First-principles data

ScRh₆P₄ in P6̄, No. 174, point defect Ag_Rh (11-fold site), site fraction 1/18 | PBEsol | D(E) averaged from about 0.4 eV below to about 0.4 eV above EF: 0.451 states/eV per atom
Ag5Cu3 in P-4m2, neutral Ag vacancy (site 3 of 4), 32-atom cell | PBEsol | D(E) averaged from about 0.4 eV below to about 0.4 eV above EF: 0.291 states/eV per atom